First-principles data

crystal & functional & spin magnetic moment μS on the palladium atom [μ_B] \\
\hline
fcc palladium & SCAN & 0.49 \\